Simulation summary

formula	symmetry	functional	result
AlBaNO(100) surface	Pbca	r2SCAN+rVV10	surface energy per unit area 1.23 J m-2
BaGa4	I4/mmm	optB86b-vdW	density 6.15 g/cc; energy above the lowest-energy combination of other phases -129 meV per atom; electronic density of states at the Fermi level N(EF) 0.27 per eV per atom
CdGeIn2N4	Pc	DFT (r2SCAN)	r2SCAN electronic dielectric constant 7.54
Al2GeN4Zn	I-42m	DD-r2SCANH with spin-orbit coupling	calculated VBM–CBM gap 4.93 eV
AcCoC2	P41	hybrid DFT (HSE06)	calculated smallest direct gap 0.89 eV
Cd3Hg3Sb3Se12SnTl	R3	r2SCAN+rVV10	volume per atom 30.3 A^3/atom
delta-BIBO	-	hybrid DFT (HSE06)	calculated smallest direct gap 5.46 eV
C4LaSr	I41/amd	DFT (r2SCAN)	volume per atom 17.8 A^3/atom